DFT results

| Compound | Case | Theory | Remark | Result |
|---|---|---|---|---|
| Ir(111) with one fcc-bound O atom per four top-layer Ir atoms (2×2 periodicity) | C atom (in C14H17Ru; bonded to 3 H and C) of the adsorbed product of the step Ru(EtCp)2 → C14H17Ru* + H* (Ru(EtCp)2 dissociates at a C-H bond of an ethyl's CH3), surface coverage 0.98 nm⁻² | RPBE ΔSCF on r2SCAN+rVV10 geometries | not checked against measurements; the product may have lower forms | core-level C 1s binding-energy shift (relative to C bonded to 3 H and C in gaseous Ru(EtCp)2, after adding the adsorbate-free surface's work function) -0.48 eV |
| β-Si3N4(0001) with 6.0 NH2 and 6.0 NH per nm² | C atom (in C10H24N3W; bonded to 3 H and C; one of 6 alike) of the adsorbed product of the step N-H* + W(NtBu)2(NMe2)2 → N-W(NtBu)2(NMe2)* + HNMe2, coverage 0.67 per nm² | r2SCAN ΔSCF on r2SCAN+rVV10 geometries | not checked against measurements; the product may have lower forms | core-level C 1s binding-energy shift (relative to C bonded to 3 H and C in gaseous W(NtBu)2(NMe2)2) -0.83 eV; initial-state part of the C 1s shift (relative to C bonded to 3 H and C in gaseous W(NtBu)2(NMe2)2) -0.16 eV; final-state (screening) part of the C 1s shift (relative to C bonded to 3 H and C in gaseous W(NtBu)2(NMe2)2) -0.67 eV |
| pristine TiN(100) | C atom (bonded to O and Ru, and to Ti of the surface; one of 2 alike) of intact adsorbed tricarbonyl(2,3-dimethylbutadiene)ruthenium, surface coverage 0.86 nm⁻² | PBEsol ΔSCF on r2SCAN+rVV10 geometries | not checked against measurements | C 1s CLS with the bare-surface work function added, vs. gaseous Ru(dmbd)(CO)₃ (C site bonded to O and Ru) -4.48 eV |
| amorphous SiO₂ with 4.1 OH groups/nm² | C atom (in C7H8OSi; bonded to 3 H and O) of the adsorbed product of the step O-H* + O-SiPh(OMe)2* → (O)2SiPh(OMe)* + MeOH (earlier: SiPh(OMe)3 binds at O-H and loses OMe as MeOH), surface coverage 0.69 nm⁻² | PBEsol ΔSCF on r2SCAN+rVV10 geometries | not checked against measurements; one small patch, and a learned potential made the glass; the surface is metastable, as it has a lower form; the product may have lower forms | core-level C 1s binding-energy shift (relative to C bonded to 3 H and O in gaseous SiPh(OMe)3) 0.09 eV |
| SiO2 on 4H-SiC(11-20) | C atom (bonded to 3 Si at 1.79 to 1.81 Å; 0.0 Å from the defect's centre; 0.8 Å into the 4H-SiC from the interface) at a C dangling bond (backed by three Si) (charge -1; 0.8 Å into the 4H-SiC from the interface) in a stack | HSE06 ΔSCF | atoms' shifts narrowly missed their lab check; one small model of the interface | C 1s chemical shift relative to the same atom in the absence of the defect -2.37 eV |
| bare Si(100), with buckled dimers (p(2×2)) | C atom (bonded to 3 H and C) of intact adsorbed EtOH, coverage 0.85 per nm² | HSE06 ΔSCF on r2SCAN+rVV10 geometries | not checked against measurements | core-level C 1s binding-energy shift (relative to C bonded to 3 H and C in gaseous EtOH) 0.29 eV |
| bare W(110) | C atom (in C2H5Al; bonded to 3 H and C) of reacted AlEt3 (split into C2H5Al (on W) and 2 × C2H5 (on W)), coverage 0.88 per nm² | r2SCAN ΔSCF on r2SCAN+rVV10 geometries | not checked against measurements; other products may be lower; the hole is probably overscreened in this small cell; a charge-transfer final state, so the main line may lie higher | core-level C 1s binding-energy shift (relative to C bonded to 3 H and C in gaseous AlEt3, after adding the adsorbate-free surface's work function) -0.37 eV; final-state (screening) part of the C 1s shift (relative to C bonded to 3 H and C in gaseous AlEt3, after adding the adsorbate-free surface's work function) -1.62 eV |
| pristine α-Al₂O₃(0001) | C atom (bonded to H, N and C; C-N 1.35 Å, C-C 1.40 Å) of intact adsorbed pyrrole, surface coverage 0.73 nm⁻² | PBEsol ΔSCF on r2SCAN+rVV10 geometries | not checked against measurements | core-level C 1s binding-energy shift (relative to C bonded to H, N and C in gaseous pyrrole) 0.16 eV |
| Mo(110), with half a layer of O in threefold hollows (2×1) | C atom (bonded to H, 2 C and Mg; C-C 1.41 to 1.42 Å, C-Mg 2.48 Å; one of 5 alike) of intact adsorbed MgCp2, coverage 0.89 per nm² | r2SCAN ΔSCF on r2SCAN+rVV10 geometries | not checked against measurements; partly dissociated, with a bond stretched by over 18% | core-level C 1s binding-energy shift (relative to C bonded to H, 2 C and Mg in gaseous MgCp2, after adding the adsorbate-free surface's work function) -1.12 eV; initial-state part of the C 1s shift (relative to C bonded to H, 2 C and Mg in gaseous MgCp2, after adding the adsorbate-free surface's work function) 0.77 eV; final-state (screening) part of the C 1s shift (relative to C bonded to H, 2 C and Mg in gaseous MgCp2, after adding the adsorbate-free surface's work function) -1.89 eV |
| Ru(0001) slab with an ordered (2×2) overlayer of O adatoms in threefold hcp positions (¼ monolayer) | C atom (bonded to 3 H and C; 4.5 Å above the adsorbate-free surface's top heavy atom) of intact adsorbed acetylacetone (enol), surface coverage 0.99 nm⁻² | r2SCAN ΔSCF on r2SCAN+rVV10 geometries | not checked against measurements; the hole is probably overscreened in this small cell; a charge-transfer final state, so the main line may lie higher | core-level C 1s binding-energy shift (relative to C bonded to 3 H and C in gaseous Hacac, 1.49 Å from its heavy neighbour, after adding the adsorbate-free surface's work function) -0.06 eV; final-state (screening) part of the C 1s shift (relative to C bonded to 3 H and C in gaseous Hacac, 1.49 Å from its heavy neighbour, after adding the adsorbate-free surface's work function) -1.43 eV |
| amorphous InGaZnO₄ with 6.9 OH groups/nm² | C atom (in CH3O; bonded to 3 H and O) of reacted MeOH (split into CH3O (on Ga) and H (on O)), surface coverage 0.86 nm⁻² | PBEsol ΔSCF on r2SCAN+rVV10 geometries | not checked against measurements; one small patch, and a learned potential made the glass; the surface is metastable, as it has a lower form; other products may be lower | C 1s core-level shift (CLS) with respect to carbon bonded to 3 H and one O in the free methanol molecule -1.57 eV |
| bare Cu(111) slab | C atom (bonded to H, C and S; one of 2 alike) of intact adsorbed thiophene, surface coverage 1.14 nm⁻² | r2SCAN ΔSCF on r2SCAN+rVV10 geometries | not checked against measurements | core-level C 1s binding-energy shift (relative to C bonded to H, C and S in gaseous thiophene, after adding the adsorbate-free surface's work function) -1.08 eV; initial-state part of the C 1s shift (relative to C bonded to H, C and S in gaseous thiophene, after adding the adsorbate-free surface's work function) 1.80 eV; final-state (screening) part of the C 1s shift (relative to C bonded to H, C and S in gaseous thiophene, after adding the adsorbate-free surface's work function) -2.88 eV |